Relaxed structures from a DFT study of MoCl4 adsorbed on Mo(321) precovered with 5.4 Si per nm²

They can include metastable forms and reference structures, such as a clean host or a free molecule. Learned potentials proposed many of the starting structures, and made any amorphous part.

A slab (Cl4Mo67Si6), relaxed in rev-vdW-DF2 with the first 30 atoms held:
77
Lattice="9.9571 0 0 -1.9914 11.1768 0 0 0 25" pbc="T T F"
Mo 0 0 6
Mo 7.966 1.863 6
Mo 5.974 3.726 6
Mo 3.983 5.588 6
Mo 1.991 7.451 6
Mo 0 9.314 6
Mo 2.987 0.532 6.841
Mo 0.996 2.395 6.841
Mo 8.961 4.258 6.841
Mo 6.97 6.121 6.841
Mo 4.978 7.983 6.841
Mo 2.987 9.846 6.841
Mo 5.974 1.065 7.683
Mo 3.983 2.927 7.683
Mo 1.991 4.79 7.683
Mo 0 6.653 7.683
Mo 7.966 8.516 7.683
Mo 5.974 10.379 7.683
Mo 8.961 1.597 8.525
Mo 6.97 3.46 8.525
Mo 4.978 5.322 8.525
Mo 2.987 7.185 8.525
Mo 0.996 9.048 8.525
Mo -0.996 10.911 8.525
Mo 3.983 0.266 9.366
Mo 1.991 2.129 9.366
Mo 0 3.992 9.366
Mo 7.966 5.854 9.366
Mo 5.974 7.717 9.366
Mo 3.983 9.58 9.366
Mo 6.975 0.798 10.191
Mo 4.973 2.656 10.175
Mo 2.975 4.524 10.189
Mo 0.99 6.387 10.186
Mo -0.992 8.253 10.194
Mo 6.976 10.113 10.191
Mo 6.005 5.054 11.028
Mo 0.067 1.319 11.075
Mo 8.021 3.194 11.063
Mo 4.028 6.923 11.057
Mo 2.048 8.786 11.073
Mo 0.061 10.634 11.084
Mo 3.027 1.842 11.929
Mo 1.022 3.705 11.934
Mo -0.98 5.567 11.902
Mo 7.01 7.405 11.895
Mo 5.029 9.273 11.912
Mo 3.031 11.134 11.917
Mo 5.959 2.42 12.639
Mo 3.964 4.281 12.634
Mo 1.973 6.15 12.64
Mo 7.954 0.551 12.665
Mo -0.018 7.969 12.686
Mo 7.954 9.831 12.682
Mo 1.043 1.044 13.623
Mo 8.97 2.903 13.607
Mo 6.976 4.771 13.591
Mo 5.044 6.637 13.594
Mo 3.052 8.503 13.617
Mo 1.04 10.357 13.626
Mo 4.088 1.688 14.308
Mo 6.069 9.035 14.301
Mo 4.088 10.948 14.297
Mo 2.061 3.493 14.354
Mo 0.066 5.358 14.381
Mo 8.038 7.136 14.498
Si 8.914 0.263 14.994
Si 6.829 2.216 15.022
Si 4.843 4.115 15.05
Si 2.961 5.955 14.95
Si 0.985 7.777 15.005
Si -1.056 9.6 15.011
Mo 7.99 4.165 16.12
Cl 0.496 4.084 16.453
Cl 7.867 6.541 16.874
Cl 5.562 4.415 17.123
Cl 8.115 2.572 17.875

A slab (Cl4Mo67Si6), relaxed in rev-vdW-DF2 with the first 30 atoms held:
77
Lattice="9.9571 0 0 -1.9914 11.1768 0 0 0 25" pbc="T T F"
Mo 0 0 6
Mo 7.966 1.863 6
Mo 5.974 3.726 6
Mo 3.983 5.588 6
Mo 1.991 7.451 6
Mo 0 9.314 6
Mo 2.987 0.532 6.841
Mo 0.996 2.395 6.841
Mo 8.961 4.258 6.841
Mo 6.97 6.121 6.841
Mo 4.978 7.983 6.841
Mo 2.987 9.846 6.841
Mo 5.974 1.065 7.683
Mo 3.983 2.927 7.683
Mo 1.991 4.79 7.683
Mo 0 6.653 7.683
Mo 7.966 8.516 7.683
Mo 5.974 10.379 7.683
Mo 8.961 1.597 8.525
Mo 6.97 3.46 8.525
Mo 4.978 5.322 8.525
Mo 2.987 7.185 8.525
Mo 0.996 9.048 8.525
Mo -0.996 10.911 8.525
Mo 3.983 0.266 9.366
Mo 1.991 2.129 9.366
Mo 0 3.992 9.366
Mo 7.966 5.854 9.366
Mo 5.974 7.717 9.366
Mo 3.983 9.58 9.366
Mo 6.969 0.797 10.204
Mo 4.984 2.656 10.197
Mo 2.992 4.528 10.182
Mo 1 6.388 10.193
Mo -1.011 8.248 10.168
Mo 6.959 10.111 10.177
Mo 0.044 10.646 11.04
Mo 0.047 1.326 11.066
Mo 8.02 3.186 11.076
Mo 6.039 5.041 11.084
Mo 4.043 6.911 11.057
Mo 2.037 8.787 11.057
Mo 3.018 1.82 11.898
Mo 1.053 3.699 11.897
Mo -0.961 5.548 11.912
Mo 7.001 7.423 11.914
Mo 3.006 11.14 11.95
Mo 4.994 9.311 11.961
Mo 3.977 4.259 12.634
Mo -0.03 8.012 12.615
Mo 7.948 9.873 12.627
Mo 7.945 0.543 12.679
Mo 5.971 2.365 12.715
Mo 1.989 6.136 12.689
Mo 1.097 1.046 13.588
Mo 9.051 2.919 13.607
Mo 7.001 4.758 13.638
Mo 5.02 6.609 13.612
Mo 3.006 8.438 13.578
Mo 1.015 10.294 13.665
Mo 3.98 1.746 14.349
Mo 2.077 3.538 14.318
Mo 0.065 5.346 14.28
Mo 8.034 7.242 14.298
Mo 6.032 9.099 14.34
Mo 3.861 10.936 14.541
Si 9.029 0.358 14.954
Si 7.09 2.093 14.983
Si 4.799 4.2 15.029
Si 0.715 7.825 14.993
Si -1.183 9.688 15.011
Si 2.965 5.936 15.077
Mo 2.315 9.251 16.179
Cl 4.395 0.53 16.51
Cl 4.771 9.512 16.508
Cl 2.792 6.985 17.171
Cl 0.43 9.469 17.628

A slab (Cl4Mo67Si6), relaxed in rev-vdW-DF2 with the first 30 atoms held:
77
Lattice="9.9571 0 0 -1.9914 11.1768 0 0 0 25" pbc="T T F"
Mo 0 0 6
Mo 7.966 1.863 6
Mo 5.974 3.726 6
Mo 3.983 5.588 6
Mo 1.991 7.451 6
Mo 0 9.314 6
Mo 2.987 0.532 6.841
Mo 0.996 2.395 6.841
Mo 8.961 4.258 6.841
Mo 6.97 6.121 6.841
Mo 4.978 7.983 6.841
Mo 2.987 9.846 6.841
Mo 5.974 1.065 7.683
Mo 3.983 2.927 7.683
Mo 1.991 4.79 7.683
Mo 0 6.653 7.683
Mo 7.966 8.516 7.683
Mo 5.974 10.379 7.683
Mo 8.961 1.597 8.525
Mo 6.97 3.46 8.525
Mo 4.978 5.322 8.525
Mo 2.987 7.185 8.525
Mo 0.996 9.048 8.525
Mo -0.996 10.911 8.525
Mo 3.983 0.266 9.366
Mo 1.991 2.129 9.366
Mo 0 3.992 9.366
Mo 7.966 5.854 9.366
Mo 5.974 7.717 9.366
Mo 3.983 9.58 9.366
Mo 6.964 0.799 10.186
Mo 4.982 2.664 10.194
Mo 2.993 4.524 10.191
Mo 1 6.387 10.191
Mo -1.002 8.244 10.175
Mo 6.958 10.112 10.189
Mo 0.031 10.642 11.028
Mo 0.045 1.335 11.057
Mo 8.022 3.198 11.073
Mo 6.035 5.046 11.084
Mo 4.049 6.907 11.074
Mo 2.047 8.782 11.062
Mo 3.027 1.817 11.894
Mo 1.046 3.685 11.912
Mo -0.952 5.546 11.917
Mo 7.01 7.431 11.929
Mo 5.004 9.293 11.934
Mo 3.002 11.155 11.901
Mo 7.947 0.561 12.64
Mo -0.015 8.008 12.64
Mo 7.947 9.869 12.635
Mo 5.957 2.38 12.686
Mo 3.971 4.242 12.682
Mo 1.979 6.139 12.664
Mo 1.061 1.048 13.593
Mo 9.026 2.914 13.617
Mo 7.014 4.768 13.626
Mo 5.026 6.632 13.623
Mo 2.995 8.491 13.607
Mo 1.002 10.36 13.59
Mo 2.086 3.446 14.301
Mo 0.104 5.359 14.297
Mo 8.071 7.275 14.308
Mo 6.044 9.081 14.353
Mo 4.048 10.946 14.381
Mo 4.055 1.546 14.497
Si 8.934 0.366 14.95
Si 6.959 2.187 15.004
Si 4.918 4.011 15.011
Si 2.94 5.851 14.993
Si 0.854 7.802 15.022
Si -1.126 9.698 15.049
Mo 2.014 9.752 16.121
Cl 4.479 9.671 16.453
Cl 3.884 0.951 16.873
Cl -0.418 10.006 17.124
Cl 2.139 8.156 17.872

A slab (Cl4Mo67Si6), relaxed in rev-vdW-DF2 with the first 30 atoms held:
77
Lattice="9.9571 0 0 -1.9914 11.1768 0 0 0 25" pbc="T T F"
Mo 0 0 6
Mo 7.966 1.863 6
Mo 5.974 3.726 6
Mo 3.983 5.588 6
Mo 1.991 7.451 6
Mo 0 9.314 6
Mo 2.987 0.532 6.841
Mo 0.996 2.395 6.841
Mo 8.961 4.258 6.841
Mo 6.97 6.121 6.841
Mo 4.978 7.983 6.841
Mo 2.987 9.846 6.841
Mo 5.974 1.065 7.683
Mo 3.983 2.927 7.683
Mo 1.991 4.79 7.683
Mo 0 6.653 7.683
Mo 7.966 8.516 7.683
Mo 5.974 10.379 7.683
Mo 8.961 1.597 8.525
Mo 6.97 3.46 8.525
Mo 4.978 5.322 8.525
Mo 2.987 7.185 8.525
Mo 0.996 9.048 8.525
Mo -0.996 10.911 8.525
Mo 3.983 0.266 9.366
Mo 1.991 2.129 9.366
Mo 0 3.992 9.366
Mo 7.966 5.854 9.366
Mo 5.974 7.717 9.366
Mo 3.983 9.58 9.366
Mo 6.975 0.798 10.191
Mo 4.972 2.655 10.175
Mo 2.976 4.524 10.189
Mo 0.99 6.387 10.186
Mo -0.992 8.253 10.194
Mo 6.976 10.113 10.191
Mo 6.005 5.053 11.028
Mo 0.067 1.319 11.075
Mo 8.021 3.194 11.063
Mo 4.028 6.923 11.058
Mo 2.048 8.786 11.073
Mo 0.061 10.634 11.085
Mo 3.028 1.842 11.928
Mo 1.022 3.704 11.934
Mo -0.98 5.567 11.902
Mo 7.01 7.405 11.894
Mo 5.029 9.273 11.912
Mo 3.031 11.134 11.917
Mo 5.96 2.42 12.639
Mo 3.965 4.281 12.635
Mo 1.973 6.149 12.64
Mo 7.954 0.55 12.665
Mo -0.017 7.968 12.687
Mo 7.954 9.831 12.682
Mo 1.043 1.043 13.623
Mo 8.968 2.902 13.608
Mo 6.978 4.771 13.589
Mo 5.045 6.635 13.594
Mo 3.053 8.501 13.617
Mo 1.04 10.355 13.627
Mo 4.087 1.689 14.308
Mo 6.069 9.036 14.301
Mo 4.088 10.948 14.296
Mo 2.062 3.491 14.352
Mo 0.063 5.356 14.381
Mo 8.038 7.137 14.497
Si 8.915 0.262 14.995
Si 6.824 2.215 15.021
Si 4.851 4.11 15.05
Si 2.961 5.953 14.951
Si 0.989 7.771 15.004
Si -1.058 9.603 15.013
Mo 7.989 4.161 16.122
Cl 0.497 4.077 16.451
Cl 7.87 6.539 16.872
Cl 5.564 4.418 17.127
Cl 8.119 2.548 17.858

A slab (Cl4Mo67Si6), relaxed in rev-vdW-DF2 with the first 30 atoms held:
77
Lattice="9.9571 0 0 -1.9914 11.1768 0 0 0 25" pbc="T T F"
Mo 0 0 6
Mo 7.966 1.863 6
Mo 5.974 3.726 6
Mo 3.983 5.588 6
Mo 1.991 7.451 6
Mo 0 9.314 6
Mo 2.987 0.532 6.841
Mo 0.996 2.395 6.841
Mo 8.961 4.258 6.841
Mo 6.97 6.121 6.841
Mo 4.978 7.983 6.841
Mo 2.987 9.846 6.841
Mo 5.974 1.065 7.683
Mo 3.983 2.927 7.683
Mo 1.991 4.79 7.683
Mo 0 6.653 7.683
Mo 7.966 8.516 7.683
Mo 5.974 10.379 7.683
Mo 8.961 1.597 8.525
Mo 6.97 3.46 8.525
Mo 4.978 5.322 8.525
Mo 2.987 7.185 8.525
Mo 0.996 9.048 8.525
Mo -0.996 10.911 8.525
Mo 3.983 0.266 9.366
Mo 1.991 2.129 9.366
Mo 0 3.992 9.366
Mo 7.966 5.854 9.366
Mo 5.974 7.717 9.366
Mo 3.983 9.58 9.366
Mo 6.972 0.803 10.198
Mo 4.982 2.668 10.186
Mo 2.992 4.528 10.188
Mo 0.994 6.388 10.184
Mo -1 8.243 10.18
Mo 6.966 10.11 10.18
Mo 0.053 1.331 11.068
Mo 8.027 3.187 11.075
Mo 6.037 5.049 11.069
Mo 4.036 6.91 11.072
Mo 2.045 8.774 11.062
Mo 0.043 10.642 11.06
Mo 3.018 1.83 11.902
Mo 1.041 3.688 11.91
Mo -0.964 5.562 11.932
Mo 6.997 7.435 11.933
Mo 4.984 9.307 11.917
Mo 3.008 11.163 11.891
Mo 1.956 6.132 12.645
Mo -0.028 8.002 12.645
Mo 7.951 9.86 12.626
Mo 7.971 0.521 12.675
Mo 5.954 2.389 12.667
Mo 3.967 4.249 12.663
Mo 1.057 1.044 13.616
Mo 9.016 2.917 13.629
Mo 7.003 4.756 13.605
Mo 4.98 6.595 13.574
Mo 3.026 8.468 13.623
Mo 1.056 10.358 13.552
Mo 2.078 3.467 14.312
Mo 0.073 5.358 14.303
Mo 4.078 1.657 14.399
Mo 8.018 7.242 14.351
Mo 6.022 9.114 14.439
Mo 3.985 10.927 14.409
Si -1.007 9.69 14.95
Si 8.952 0.283 14.998
Si 6.953 2.209 14.984
Si 4.889 4.093 15.023
Si 2.884 5.893 14.987
Si 0.848 7.813 15.001
Cl 4.619 0.151 16.53
Mo 4.653 9.67 16.486
Cl 6.446 7.806 16.567
Cl 3.202 8.098 17.368
Cl 5.806 11.048 17.936
